Q: What does rev-vdW-DF2 with spin-orbit coupling give for a Janus MoSSe homobilayer with atomic sequence S-Mo-Se-Se-Mo-S and stacking sequence AbA BcB from bottom to top (at -4% biaxial strain, sites lettered from the bottom, anions in capitals) (remark: not checked against measurements)?
A: The valence band maximum relative to the vacuum above (at K) is -6.025 eV, the share of the valence band maximum on layer 1 from the bottom is 1 %, the share of the valence band maximum on layer 2 from the bottom is 99 %, the conduction band minimum relative to the vacuum above (at 0.56 of the way from Γ to K) is -4.877 eV, the share of the conduction band minimum on layer 1 from the bottom is 54 % and the share of the conduction band minimum on layer 2 from the bottom is 46 %.

Q: What does r²SCAN+rVV10 give for a parallel bilayer of CdI2-type ZnCl2 on GaS in AbbA BcA stacking (sites lettered from the bottom, anions in capitals, strained to a common lattice) (remark: not checked against measurements)?
A: The valence band maximum relative to the vacuum above (at 0.27 of the way from Γ to K) is -6.415 eV, the share of the valence band maximum on layer 1 from the bottom is 97 %, the share of the valence band maximum on layer 2 from the bottom is 3 %, the conduction band minimum relative to the vacuum above (at M) is -3.636 eV, the share of the conduction band minimum on layer 1 from the bottom is 96 % and the share of the conduction band minimum on layer 2 from the bottom is 4 %.

Task: estimate the r²SCAN+rVV10 result for a bilayer of GaSe-type In2SSe (S-In-In-Se from the bottom) on GaSe-type In2SSe (Se-In-In-S from the bottom) in AbbA CbbC stacking (sites lettered from the bottom, anions in capitals) (remark: not checked against measurements).
Answer: valence band maximum relative to the vacuum above (at 0.11 of the way from Γ to K) -6.058 eV, share of the valence band maximum on layer 1 from the bottom 50 %, share of the valence band maximum on layer 2 from the bottom 50 %, conduction band minimum relative to the vacuum above (at Γ) -4.400 eV, share of the conduction band minimum on layer 1 from the bottom 50 % and share of the conduction band minimum on layer 2 from the bottom 50 %

Task: estimate the LDA result for a bilayer of WSiGeN4 (N-Si-N-W-N-Ge-N from the bottom) on WSi2N4 in AbBcBbA CaAbAaC stacking (sites lettered from the bottom, anions in capitals, strained to a common lattice) (remark: not checked against measurements).
Answer: valence band maximum relative to the vacuum above -5.798 eV and conduction band minimum relative to the vacuum above -4.092 eV

Q: What does optB86b-vdW give for a bilayer of GaSe-type Ga2SSe (S-Ga-Ga-Se from the bottom) in AbbA BaaB stacking (sites lettered from the bottom, anions in capitals) (remark: not checked against measurements)?
A: The valence band maximum relative to the vacuum above is -5.622 eV and the conduction band minimum relative to the vacuum above is -3.941 eV.

Q: What does rev-vdW-DF2 give for a bilayer of PtSSe (Se-Pt-S from the bottom) on ZrS2 in AbC AbC stacking (sites lettered from the bottom, anions in capitals, strained to a common lattice) (remark: not checked against measurements)?
A: The valence band maximum relative to the vacuum above is -6.558 eV and the conduction band minimum relative to the vacuum above is -6.171 eV.

Q: What does rev-vdW-DF2 give for monolayer HfSSe on monolayer HfS2, S-Hf-Se from the bottom, in AbC BcA stacking (sites lettered from the bottom, anions in capitals, strained to a common lattice) (remark: not checked against measurements)?
A: The valence band maximum relative to the vacuum above is -5.831 eV and the conduction band minimum relative to the vacuum above is -5.405 eV.

Task: estimate the optB86b-vdW result for a bilayer of GaSe-type In2SeTe (Se-In-In-Te from the bottom) on GaSe-type In2SeTe (Te-In-In-Se from the bottom) in AbbA BccB stacking (sites lettered from the bottom, anions in capitals) (remark: not checked against measurements).
Answer: valence band maximum relative to the vacuum above -5.348 eV and conduction band minimum relative to the vacuum above -4.523 eV

Q: What does optB86b-vdW give for a bilayer of GaSe-type Ga2SeTe (Te-Ga-Ga-Se from the bottom) on SnSe2 in AbC BccB stacking (sites lettered from the bottom, anions in capitals, strained to a common lattice) (remark: not checked against measurements; rough, as the gap is nearly or fully closed)?
A: The valence band maximum relative to the vacuum above is -5.369 eV and the conduction band minimum relative to the vacuum above is -5.400 eV.

Task: estimate the optB86b-vdW result for a bilayer of WSiGeN4 (N-Ge-N-W-N-Si-N from the bottom) on MoSi2N4 in AbBcBbA CaAbAaC stacking (sites lettered from the bottom, anions in capitals, strained to a common lattice) (remark: not checked against measurements).
Answer: valence band maximum relative to the vacuum above -4.982 eV and conduction band minimum relative to the vacuum above -3.448 eV

Task: estimate the HSE06 on r²SCAN+rVV10 geometries result for an α-In2Se3-type In2S3 bilayer with AbBcA BaCcB stacking and the fourfold-coordinated cations of both layers away from the interface (under a vertical pressure of 4 GPa, sites lettered from the bottom, anions in capitals) (remark: not checked against measurements; a layer's own planes slip at some shifts, so it may keep its form only by symmetry).
Answer: valence band maximum relative to the vacuum above (at 0.39 of the way from Γ to K) -5.592 eV, share of the valence band maximum on layer 1 from the bottom 50 %, share of the valence band maximum on layer 2 from the bottom 50 %, conduction band minimum relative to the vacuum above (at Γ) -4.003 eV, share of the conduction band minimum on layer 1 from the bottom 54 % and share of the conduction band minimum on layer 2 from the bottom 46 %

Task: estimate the HSE06 on r²SCAN+rVV10 geometries result for an antiparallel bilayer of GaSe-type AlSe in AbbA BaaB stacking (sites lettered from the bottom, anions in capitals) (remark: not checked against measurements).
Answer: valence band maximum relative to the vacuum above (at 0.21 of the way from Γ to K) -6.102 eV, share of the valence band maximum on layer 1 from the bottom 50 %, share of the valence band maximum on layer 2 from the bottom 50 %, conduction band minimum relative to the vacuum above (at M) -3.814 eV, share of the conduction band minimum on layer 1 from the bottom 50 % and share of the conduction band minimum on layer 2 from the bottom 50 %

Task: estimate the optB86b-vdW result for a Janus WSSe homobilayer with atomic sequence Se-W-S-S-W-Se and stacking sequence AbA BcB from bottom to top (under a vertical pressure of 4 GPa, sites lettered from the bottom, anions in capitals) (remark: not checked against measurements).
Answer: valence band maximum relative to the vacuum above -4.497 eV and conduction band minimum relative to the vacuum above -3.650 eV

Task: estimate the optB86b-vdW result for a heterobilayer of PtSSe over HfS2, stacked AbC BaC, with atomic planes Se, Pt, S from the bottom up in the upper layer (sites lettered from the bottom, anions in capitals, strained to a common lattice) (remark: not checked against measurements).
Answer: valence band maximum relative to the vacuum above -6.516 eV and conduction band minimum relative to the vacuum above -6.126 eV

Task: estimate the HSE06 on r²SCAN+rVV10 geometries result for a heterobilayer of parallel GaSe-type AlS stacked on HfS2 in the AbC AbbA configuration (sites lettered from the bottom, anions in capitals, strained to a common lattice) (remark: not checked against measurements).
Answer: valence band maximum relative to the vacuum above (at 0.30 of the way from Γ to K) -6.630 eV, share of the valence band maximum on layer 1 from the bottom 11 %, share of the valence band maximum on layer 2 from the bottom 89 %, conduction band minimum relative to the vacuum above (at M) -4.963 eV, share of the conduction band minimum on layer 1 from the bottom 100 % and share of the conduction band minimum on layer 2 from the bottom 0.00 %

Q: What does LDA give for a bilayer of GaSe-type GaInS2 (S-Ga-In-S from the bottom) on PtSe2 in AbC BccB stacking (sites lettered from the bottom, anions in capitals, strained to a common lattice) (remark: not checked against measurements)?
A: The valence band maximum relative to the vacuum above is -6.058 eV and the conduction band minimum relative to the vacuum above is -4.820 eV.